Computed values

interstitial H near the Si(110)/SiO₂ interface, 7.5 Å into Si, measured from interface 2, 2 Si bonds (q = +1), 1 Si bonds (q = -1) / hybrid DFT (HSE06) (remark: one site in one model; a metastable level; this method missed its lab check) / defect level (0/-1) above EV of a-SiO₂ 4.19 eV / depth of the (0/-1) defect level below the conduction band edge of amorphous SiO₂ 3.29 eV
N vacancy near the interface of SiO₂ on Si₃N₄, 3-coordinated site (all Si) in amorphous Si₃N₄, 2.4 Å away from interface 2 / hybrid DFT (HSE06) (remark: one site in one model; this method missed its lab check) / defect level (0/-1) above EV of a-SiO₂ 5.04 eV / depth of the (0/-1) defect level below the conduction band edge of amorphous SiO₂ 2.43 eV
Si vacancy close to the SiO₂/4H-SiC interface, SiO₂ covering both polar faces of the 4H-SiC, depth 3.2 Å in 4H-SiC from interface 1, Si-face (0001) 4H-SiC/SiO₂, 4-fold C-coordinated site / hybrid DFT (HSE06) (remark: one site in one model; the defect moves or rebonds away from this site; this method missed its lab check) / defect level (+1/-1) above EV of a-SiO₂ 4.01 eV / depth of the (+1/-1) defect level below the conduction band edge of amorphous SiO₂ 3.47 eV
V_O near the m-HfO₂(001)/a-SiO₂ interface, 0.2 Å into the monoclinic HfO2 from interface 1, at a site bonded to 2 Hf + 1 Si / hybrid DFT (HSE06) (remark: one site in one model; this method missed its lab check) / defect level (-1/-2) above EV of a-SiO₂ 6.12 eV / depth of the (-1/-2) defect level below the conduction band edge of amorphous SiO₂ 1.36 eV
oxygen vacancy near the a-SiO₂/a-InGaZnO₄ interface (model 2), 3-coordinated site (all Ga) in amorphous InGaZnO₄, 4.2 Å away from interface 1 / hybrid DFT (HSE06) (remark: one site in one model; one charge is only metastable; the glass itself may hold the carrier; includes a wider rearrangement of the stack; not converged with the cell's size; a lower structure may be missing; this method missed its lab check) / defect level (+2/0) above EV of a-SiO₂ 4.21 eV / depth of the (+2/0) defect level below the conduction band edge of amorphous SiO₂ 3.27 eV
onefold-coordinated O atom bonded to a single Si near the interface of amorphous SiO₂ on monolayer MoS₂, distance from interface 1 into the amorphous SiO₂: 0.5 Å / HSE06+D3(BJ) (remark: one site in one model; a metastable level; includes a wider rearrangement of the stack; not converged with the cell's size; this method missed its lab check) / defect level (0/-1) above EV of a-SiO₂ 3.48 eV / depth of the (0/-1) defect level below the conduction band edge of amorphous SiO₂ 3.99 eV
an O vacancy near the interface of SiO2 on the polar faces of GaN, 5.8 Å into the amorphous SiO2 from interface 1, the Ga face, (0001), of GaN against SiO2, at a site bonded to 2 Si / hybrid DFT (HSE06) (remark: one site in one model; a metastable level; includes a wider rearrangement of the stack; not converged with the cell's size; this method missed its lab check) / defect level (+1/0) above EV of a-SiO₂ 2.62 eV / depth of the (+1/0) defect level below the conduction band edge of amorphous SiO₂ 4.85 eV
interstitial H near the interface of amorphous Al2O3 on amorphous SiO2, 0.3 Å into the amorphous SiO2 from interface 2, bonded to 1 O at charge +1, bonded to 1 Al at charge -1 / hybrid DFT (HSE06) (remark: one site in one model; a metastable level; a lower state of another sort isn't counted; the H stays a proton, with its electrons on the stack's own atoms; its depth differs with its charge; this method missed its lab check) / defect level (0/-1) above EV of a-SiO₂ 2.97 eV / depth of the (0/-1) defect level below the conduction band edge of amorphous SiO₂ 4.50 eV
a Ge dangling bond (backed by two Si and one Ge) near the interface of SiO2 on relaxed Si0.75Ge0.25(001), 1.4 Å into the Si0.75Ge0.25 from interface 1 / hybrid DFT (HSE06) (remark: one site in one model; this method failed its lab check on Si and SiC) / defect level (0/-1) above EV of a-SiO₂ 4.95 eV / depth of the (0/-1) defect level below the conduction band edge of amorphous SiO₂ 2.52 eV
interface-adjacent O vacancy for o-Hf₀.₅Zr₀.₅O₂(100) on a-SiO₂, d = 1.8 Å from interface 1 into the orthorhombic Hf₀.₅Zr₀.₅O₂ layer, nearest neighbours 2 Hf, 1 Zr / hybrid DFT (HSE06) (remark: one site in one model; a metastable level; this method missed its lab check) / defect level (0/-1) above EV of a-SiO₂ 5.85 eV / depth of the (0/-1) defect level below the conduction band edge of amorphous SiO₂ 1.63 eV / ε(-1/-2) above the valence band of orthorhombic-phase Hf₀.₅Zr₀.₅O₂ 5.03 eV / transition level below conduction band of orthorhombic Hf0.5Zr0.5O2 (-1/-2) 0.54 eV / defect level (-1/-2) above EV of a-SiO₂ 5.62 eV / depth of the (-1/-2) defect level below the conduction band edge of amorphous SiO₂ 1.85 eV